Simulation summary

When the (001) surface of cotunnite-type MnF2 in Pnma (10.3 Å film) is calculated with PBEsol (remark: not the ground state), the largest atomic spin magnetic moment is 4.310 μB.
When Pb on the Ge site (PbGe) in orthorhombic copper germanium selenide (substituted fraction x = 1/5) is calculated with PBEsol (remark: doubtful: it relaxed to a cell whose proportions differ from the given one's by over 8%), the N(E) within ~0.4 eV of EF is 0.264 states/eV per atom.